First-principles data

Formula; Space group; System; Theory; Result
Mg4Ta2WO12; R-3; -; r²SCAN; formation energy from the elements -2.93 eV/atom
In4P2Te2Se; Imm2; -; r2SCAN+rVV10; theoretical min. direct gap 0.75 eV
Cm7Mo7O30; R-3; -; r2SCAN+U; formation energy from the elements -2.71 eV/atom
CuPdO2; I4122; temperature: 300; Boltzmann equation in PET-MAD, on a structure that the potential relaxed and DFT didn't; "relative coherence contribution to the lattice thermal conductivity at 300 K (BTE, machine-learned potential) 1.00 %; four-phonon scattering fraction for heat-carrying phonons at 300 K (BTE, MLIP) 12.0 %; Λ50 at 300 K (phonon BTE, MLIP) 115.6 nm; MLIP lattice thermal conductivity in the a direction at 300 K from the phonon BTE 33.27 W/m-K; MLIP-based phonon thermal conductivity in the b direction at 300 K from Boltzmann transport theory 33.27 W/m-K; c-axis lattice thermal conductivity at 300 K from the Boltzmann transport equation with a machine-learned potential 33.92 W/m-K"
Pt2SiS6; Pnnm; -; r2SCAN+rVV10; atomic volume 17.4 Å³ per atom
MoReOs6; P-6m2; -; r²SCAN; formation energy from the elements -0.07 eV/atom
ZnSb2; P21/c; (100)-oriented surface; r²SCAN; ionization potential (IP) 4.50 eV
Mg2AlTaN4; Pmn21; (110)-oriented surface; r²SCAN; γ_surf 1.55 J/m²
ZnIn2Ga2As4Te; Cm; -; G0W0 with spin-orbit coupling; theoretical band gap 0.85 eV
In3GeO6; Ia-3; -; r2SCAN+rVV10; "width of the transparency window above the lowest plasmon 2.98 eV; hyperbolic bandwidth 0.00 eV; C* 20; CIE 1976 lightness (L*) 16; a* (+ red, − green) 8; CIE 1976 colour parameter b* -18"
calcium metavanadate; I4/mmm; -; GW (G0W0@r2SCAN); theoretical band gap 2.24 eV
KMgBr3; Cmcm; -; HSE06; theoretical band gap 4.88 eV